* NaO28STi7V7 (space group P1, triclinic): r2SCAN+U enthalpy of formation -2.7 eV atom⁻¹
* ScPtP (scandium platinum phosphide) (space group P63mc, hexagonal): r²SCAN enthalpy of formation -1.3 eV atom⁻¹
* B3La3N (space group P-1, triclinic): GGA-PBEsol enthalpy of formation -0.7 eV atom⁻¹
* Ba2GeO3Sc (space group P4/nmm, tetragonal): r2SCAN+rVV10 enthalpy of formation -2.7 eV atom⁻¹